InGaZnO₄ (amorphous, low density, 5.24 g/cm³), O atom (bonded to 2 In, 1 Ga and 1 Zn; 2.41 Å from the defect) at an O vacancy (charge +2; the missing O was bonded to 2 In and 2 Zn; nearest metals In at 2.0 Å, Zn at 2.2 Å, Zn at 2.3 Å, Ga at 3.4 Å and Ga at 3.8 Å) by r²SCAN (remark: not checked against measurements; a learned potential made the glass; includes a lasting rearrangement of the glass; without the cell's charged background, about 0.2 eV higher per unit of positive charge; with the core hole its sign may differ) => O 1s binding energy shift in the initial-state approximation, relative to the O mean in the pristine film 0.33 eV, O 1s binding energy shift without final-state effects, relative to the same atom in the absence of the defect 0.46 eV